Calculated properties

Formula	System	Method	Remark	Result
CH2CHCH2* on Mo(111)	slab area 1.2 × 10⁻¹⁴ cm² per cell	rev-vdW-DF2	a forced packing, past saturation	mean formation energy per adsorbate (6.7 per nm², against CH4(g) and H2(g)) 2.61 eV
NH2 adlayer on the Co/Si-terminated CoSi2(110) surface	slab area 1.21 × 10⁻¹⁴ cm² per cell	RPBE//rev-vdW-DF2	not checked against measurements; the surface itself rearranges; at best metastable in rev-vdW-DF2; a forced packing, past saturation	mean formation energy per adsorbate (14.8 per nm², against NH3(g) and H2(g)) 0.60 eV
an adlayer of CHC on Al-terminated θ-CuAl2(001)	1.46 nm² cell	RPBE//rev-vdW-DF2	not checked against measurements; the surface itself rearranges; lies above a mixture of thinner and denser layers in rev-vdW-DF2	mean formation energy per adsorbate (4.1 per nm², against CH4(g) and H2(g)) 3.96 eV
adlayer of CN on the Al termination of Al3Ti(110)	slab area 1.4 × 10⁻¹⁴ cm² per cell	RPBE//rev-vdW-DF2	not checked against measurements; the surface itself rearranges; may be far too high, as forms that rebuild the surface were set aside	mean formation energy per adsorbate (7.1 per nm², against CH4(g), NH3(g) and H2(g)) 2.71 eV; mean formation energy per adsorbate (8.6 per nm², against CH4(g), NH3(g) and H2(g)) 2.78 eV
an adlayer of acac on Ni(111)	0.85 nm² cell, acac: acetylacetonate	rev-vdW-DF2	not checked against measurements	mean formation energy per adsorbate (1.2 per nm², against CH4(g), H2O(g) and H2(g)) 4.24 eV; mean formation energy per adsorbate (2.4 per nm², against CH4(g), H2O(g) and H2(g)) 4.36 eV; mean formation energy per adsorbate (3.5 per nm², against CH4(g), H2O(g) and H2(g)) 4.74 eV; mean formation energy per adsorbate (4.7 per nm², against CH4(g), H2O(g) and H2(g)) 5.28 eV
an adlayer of SiH on Ru(10-11)	0.93 nm² cell	optB88-vdW//rev-vdW-DF2	-	mean formation energy per adsorbate (15.1 per nm², against SiH4(g) and H2(g)) -1.27 eV
OH* on Ir(211)	slab area 1.09 × 10⁻¹⁴ cm² per cell	RPBE//rev-vdW-DF2	-	mean formation energy per adsorbate (0.9 per nm², against H2O(g) and H2(g)) -0.29 eV; mean formation energy per adsorbate (3.7 per nm², against H2O(g) and H2(g)) -0.13 eV; mean formation energy per adsorbate (5.5 per nm², against H2O(g) and H2(g)) -0.08 eV; mean formation energy per adsorbate (12.8 per nm², against H2O(g) and H2(g)) 0.28 eV; mean formation energy per adsorbate (14.6 per nm², against H2O(g) and H2(g)) 0.42 eV; mean formation energy per adsorbate (16.4 per nm², against H2O(g) and H2(g)) 0.54 eV
SiH* on Rh(211)	slab area 1.07 × 10⁻¹⁴ cm² per cell	rev-vdW-DF2	-	mean formation energy per adsorbate (15.0 per nm², against SiH4(g) and H2(g)) -1.41 eV
an adlayer of atomic N on Si-terminated TaSi2(10-12)	1.53 nm² cell	r²SCAN+rVV10//rev-vdW-DF2	not checked against measurements; the surface itself rearranges	mean formation energy per adsorbate (3.9 per nm², against N2(g)) -1.21 eV; mean formation energy per adsorbate (5.9 per nm², against N2(g)) -1.08 eV; mean formation energy per adsorbate (7.9 per nm², against N2(g)) -1.08 eV; mean formation energy per adsorbate (9.8 per nm², against N2(g)) -1.04 eV; mean formation energy per adsorbate (15.7 per nm², against N2(g)) -0.93 eV
adlayer of SiCl on the Si termination of NbSi2(10-12)	slab area 1.53 × 10⁻¹⁴ cm² per cell	optB88-vdW//rev-vdW-DF2	not checked against measurements	mean formation energy per adsorbate (0.7 per nm², against SiH4(g), HCl(g) and H2(g)) -1.55 eV; mean formation energy per adsorbate (2.6 per nm², against SiH4(g), HCl(g) and H2(g)) -1.59 eV; mean formation energy per adsorbate (3.9 per nm², against SiH4(g), HCl(g) and H2(g)) -1.58 eV; mean formation energy per adsorbate (7.8 per nm², against SiH4(g), HCl(g) and H2(g)) -1.30 eV; mean formation energy per adsorbate (8.5 per nm², against SiH4(g), HCl(g) and H2(g)) -1.22 eV
adlayer of Cp on Si-terminated PtSi(011) (axes b < a < c)	slab area 1.58 × 10⁻¹⁴ cm² per cell	optB88-vdW//rev-vdW-DF2	not checked against measurements	mean formation energy per adsorbate (0.6 per nm², against CH4(g) and H2(g)) 4.82 eV; mean formation energy per adsorbate (1.3 per nm², against CH4(g) and H2(g)) 4.79 eV; mean formation energy per adsorbate (1.9 per nm², against CH4(g) and H2(g)) 4.82 eV; mean formation energy per adsorbate (2.5 per nm², against CH4(g) and H2(g)) 4.84 eV; mean formation energy per adsorbate (3.2 per nm², against CH4(g) and H2(g)) 4.90 eV; mean formation energy per adsorbate (3.8 per nm², against CH4(g) and H2(g)) 4.94 eV
an adlayer of atomic N on Al/Co-terminated CoAl(110)	0.91 nm² cell	RPBE//rev-vdW-DF2	not checked against measurements; the surface itself rearranges; lies above a mixture of thinner and denser layers in rev-vdW-DF2	mean formation energy per adsorbate (8.8 per nm², against N2(g)) 0.27 eV
fluorine adatom layer on the HfN(100) surface exposing both hafnium and nitrogen	slab area 1.03 × 10⁻¹⁴ cm² per cell	rev-vdW-DF2	not checked against measurements; the program warned about an electronic state	mean formation energy per adsorbate (1.0 per nm², against F2(g)) -5.14 eV; mean formation energy per adsorbate (3.9 per nm², against F2(g)) -5.10 eV; mean formation energy per adsorbate (5.8 per nm², against F2(g)) -5.00 eV; mean formation energy per adsorbate (7.8 per nm², against F2(g)) -4.93 eV; mean formation energy per adsorbate (9.7 per nm², against F2(g)) -4.87 eV; mean formation energy per adsorbate (11.7 per nm², against F2(g)) -4.69 eV
NH-covered Mo/N-terminated β-Mo2N(001) surface	slab area 1.08 × 10⁻¹⁴ cm² per cell	optB88-vdW//rev-vdW-DF2	not checked against measurements; at best metastable in rev-vdW-DF2	mean formation energy per adsorbate (14.8 per nm², against NH3(g) and H2(g)) 0.31 eV
atomic F adlayer on the Si-terminated ZrSi2(021) surface (c < a < b)	slab area 0.92 × 10⁻¹⁴ cm² per cell	optB88-vdW//rev-vdW-DF2	not checked against measurements; the surface itself rearranges	mean formation energy per adsorbate (6.6 per nm², against F2(g)) -4.18 eV; mean formation energy per adsorbate (10.9 per nm², against F2(g)) -4.13 eV; mean formation energy per adsorbate (13.1 per nm², against F2(g)) -4.10 eV
an adlayer of CN on Si-terminated NiSi2(111)	1.15 nm² cell	RPBE//rev-vdW-DF2	not checked against measurements; the surface itself rearranges; lies above a mixture of thinner and denser layers in rev-vdW-DF2; may be far too high, as forms that rebuild the surface were set aside	mean formation energy per adsorbate (11.3 per nm², against CH4(g), NH3(g) and H2(g)) 3.47 eV; mean formation energy per adsorbate (14.8 per nm², against CH4(g), NH3(g) and H2(g)) 3.61 eV